Computed values

Compound, Space group, Theory, Remark, E_form [eV atom⁻¹]
tetragonal CaRhGa, P4/nmm, PBEsol, -, -0.69
tetragonal PtAl4Ga, P4/mmm, PBEsol, -, -0.47
rhombohedral NaPSe2, R3m, HSE06, doubtful: it includes the strain energy of another functional's geometry, -0.33
hexagonal Ti6RhTe2, P-62m, SCAN, -, -0.60
VPd2Au, P4/mmm, HSE06, -, -0.22
orthorhombic ordered Al1.5In0.5SiO5, Pnn2, r2SCAN, -, -2.93
hexagonal SrCuAs, P6_3/mmc, optB88-vdW, -, -0.87
tetragonal ordered Zr2Sn0.75Ge0.25, I4mm, LDA, doubtful: it includes the strain energy of another functional's geometry, -0.55
orthorhombic BaAg2VS4, I222, LDA, doubtful: it includes the strain energy of another functional's geometry, -0.91
Zn2AgInTe4, I-42m, r2SCAN, -, -0.46
trigonal CaPr2S3, P-3m1, r2SCAN, -, -2.53
orthorhombic In3Sn, Pmmn, r2SCAN, doubtful, 0.07
tetragonal CoIn2, P4/mmm, r2SCAN, -, 0.05
cubic RbCs2As, Fm-3m, AM05, -, -0.14
tetragonal Cs2CdZrO4, I-4, PBEsol, -, -2.09
Be3PbS3Se, P3m1, r²SCAN+SOC, -, -0.82